Q: What does HSEsol give for the (110) surface plane of monoclinic SbAs₂Se₆ (space group C2/c) (d_slab = 15.8 Å) (remark: doubtful)?
A: The density of states within about 0.2 eV of the Fermi level is 0.172 states/eV per atom.

Task: estimate the vdW-DF2 result for the (100) surface plane of orthorhombic ordered Ta₀.₅Nb₁.₅C (space group Pmn2₁) (d_slab = 9.2 Å).
Answer: density of states within about 0.2 eV of the Fermi level 0.633 states/eV per atom